Measurements on unstrained SnSe2 (CdI2 type (C6), P-3m1) find a smallest direct gap of 1.62 eV (direct transition, optical absorption). N12-SX predicts that 1T-tin diselenide (P-3m1, trigonal) (biaxially strained by +1.5% in the (10-10) plane, cell otherwise fixed) has a calculated minimum direct band gap of 1.907 eV and a harmonic average of the effective mass of holes over crystal directions of 0.441 m_0.

HSE06+D3 predicts that rhombohedral TiSnPtS6 (R3, rhombohedral) ((0001) plane strained biaxially by -1%) has a calculated minimum direct band gap of 1.930 eV, a harmonic average of the effective mass of holes over crystal directions of 0.566 m_0, a ΔE vs. the undeformed cell of 2.234 meV per atom and a mean in-plane normal stress in the tension-positive convention of -1.544 GPa.

r2SCAN0 predicts that trigonal ordered Ba0.5Ca0.5AgAs (P-3m1, trigonal) (+1.5% uniaxial deformation along [11-20]) has a calculated minimum direct band gap of 1.348 eV.

RS-DDH predicts that tetragonal Ca5Bi2O2 (P4/mmm, tetragonal) ((001) plane strained biaxially by +1.2%) has a calculated minimum direct band gap of 1.331 eV and a median of the energy distribution of optical transitions of 4.283 eV.